DFT results

Task: estimate the r2SCAN+rVV10 result for monoclinic (P21/c) Hf0.75Zr0.25O2 with Gd on 6.25% of the cation sites and compensating vacancies on 1.56% of the O sites (stress-free, one quasi-random Hf23Zr7Gd2O63 cell) (remark: not checked against measurements).
Answer: Hill bulk modulus 193 GPa and Hill shear modulus 94 GPa

Q: What does r2SCAN+rVV10 give for the tetragonal phase of HfO2 (space group P42/nmc) with N and H substituted on 1.56% and 1.56% of the anion sites, respectively (Hf32O62NH periodic cell, no epitaxial constraint, relaxed lattice) (remark: not checked against measurements)?
A: The Hill bulk modulus is 207 GPa and the Hill shear modulus is 70 GPa.

Q: What does r2SCAN meta-GGA give for polar orthorhombic (Pca21) ZrO2 with Ho on 6.25% of the cation sites and compensating vacancies on 1.56% of the O sites (cell and ions relaxed to zero stress, single Zr30Ho2O63 SQS cell) (remark: not checked against measurements)?
A: The Hill bulk modulus is 201 GPa and the Hill shear modulus is 97 GPa.